Formula; Symmetry; Theory; Result
cubic In₄GeSe₄; Pa-3; r2SCAN + spin-orbit coupling; "valence-band spin splitting Δv 0.00 meV; valence-band spin-splitting strength αv 0.00 eV Å; conduction-band spin splitting Δc 0.00 meV; spin-splitting coefficient αCB 0.00 eV Å"
tetragonal Rb₃SF; P4/mbm; r2SCAN+rVV10; "ab-plane hole mass 2.4 mₑ; effective hole mass along the crystallographic c axis 13 mₑ"
tetragonal TlYV₂O₈; I-4m2; HSE06; computed energy band gap 3.1 eV
Hf2MnCo; Fm-3m; r²SCAN; "Fermi-level density of states g(EF) in the presence of SOC 0.34 per eV per atom; binding energy per atom relative to free atoms (SOC included) 5.18 eV per atom"
triclinic BaCoP₂O₇; P-1; HSE06; computed smallest valence-to-conduction band separation at the same k-point 4.97 eV
orthorhombic RbLuZnO₃; Cmcm; r²SCAN; mean atomic volume 16 Å³ per atom
orthorhombic Sr₄GaMoO₈; Cmmm; HSE06; computed energy band gap 1.6 eV
monoclinic SrAu₁₁Sn; C2/m; r²SCAN; density of electronic states at εF 0.27 per eV per atom
monoclinic Rb₂NpI₄Cl₂; C2/m; r2SCAN+rVV10 shifted to the HSE06 gap; "refractive index in the long-wavelength limit 1.94; optical dielectric constant 3.78; n(589 nm) 2.05; long-wavelength refractive-index anisotropy 0.128; Δn at 589 nm 0.194; photon energy at which the direct absorption coefficient reaches 1 μm⁻¹ 2.53 eV"
monoclinic ZnNiPuO₆; C2/c; r2SCAN+U; "shortest Ni–O bond length 1.87 Å; shortest Pu–O bond length 1.94 Å; shortest Zn–O bond length 2.05 Å"
tetragonal MnNiIr₂; I4/mmm; r²SCAN; "small-sphere absorption in water over the 400–700 nm range 9.7 μm²/μm³; small-sphere absorption in water over the 700–1350 nm range 2.6 μm²/μm³"
Sr2GaSi3; Pmm2; r²SCAN; "small-sphere absorption in water over the 400–700 nm range 17 μm²/μm³; small-sphere absorption in water over the 700–1350 nm range 11 μm²/μm³"
tetragonal Ti₃Co₄In; P4/mmm; r²SCAN; Co atomic magnetic moment μ(Co) 1.27 Bohr magnetons
orthorhombic PbLuCuS₃; Cmcm; HSE06; "computed smallest valence-to-conduction band separation at the same k-point 2.62 eV; computed electronic band gap Eg with SOC included 1.96 eV; computed minimum direct band gap with spin-orbit coupling 2.36 eV"
monoclinic AuAsO₂; C2; r2SCAN + spin-orbit coupling; r²SCAN bandgap including SOC 1.68 eV
orthorhombic Ca₃Pt; Pnma; r²SCAN; "Pt 5d electron count per atom (filled states) 9.5; occupied Pt 5d band centre relative to EF -3.06 eV"
monoclinic ordered Mg₀.₅Cd₀.₅S; C2/m; r²SCAN; "C44 17.1 GPa; C55 24.7 GPa; C66 23.1 GPa; C15 -0.3 GPa; C25 -13.4 GPa; C35 -1.4 GPa"
orthorhombic ErNiGa₂; Cmcm; r²SCAN; "Er 5d electron count per atom (filled states) 2.2; occupied Er 5d band centre relative to EF -2.62 eV; Ni 3d electron count per atom (filled states) 8.8; occupied Ni 3d band centre relative to EF -2.00 eV; Ga 4s electron count per atom (filled states) 1.1; occupied Ga 4s band centre relative to EF -6.72 eV"
C12H16Cl2CuN4O4; P21/c; r2SCAN+rVV10; "average QTAIM atomic volume of N 14.5 Å^3; average QTAIM atomic volume of H 4.1 Å^3; average QTAIM atomic volume of Cu 9.4 Å^3; average QTAIM atomic volume of C 9.6 Å^3; average QTAIM atomic volume of O 17.4 Å^3; average QTAIM atomic volume of Cl 33.0 Å^3"
monoclinic Hf₂TaC₂; C2/c; r²SCAN; "small-sphere absorption in water over the 400–700 nm range 15 μm²/μm³; small-sphere absorption in water over the 700–1350 nm range 7.0 μm²/μm³"
tetragonal Mg₆AuGa; I4/mmm; r²SCAN; "450 nm reflectance 83 %; 550 nm reflectance 84 %; 633 nm reflectance 85 %; 650 nm reflectance 85 %"
C13H9N3O6S4; P-1; r2SCAN+rVV10 shifted to the HSE06 gap; "refractive index at 589 nm in a direction 50° from the b axis 1.30; refractive index at 589 nm in a direction 40° from the b axis 2.17; refractive index at 52° from [001] at a wavelength of 589 nm 2.30"
TlLaCl4; Pnma; r2SCAN+rVV10; "Cl 3p electron count per atom (filled states) 5.4; Cl 3p-band center vs. VBM (occupied states) -2.31 eV"
cubic Rb₂PbCdF₆; Fm-3m; HSE06; "computed smallest valence-to-conduction band separation at the same k-point 5.71 eV; computed electronic band gap Eg with SOC included 4.70 eV; computed minimum direct band gap with spin-orbit coupling 5.44 eV"